In6S2OSe6 in Imm2, No. 44 | DFT-PBEsol | formation energy -0.56 eV per atom
Ru2CoAl3 in P4/mmm, No. 123 | RPA@PBEsol (remark: doubtful: it includes the strain energy of another functional's geometry) | formation energy -0.59 eV per atom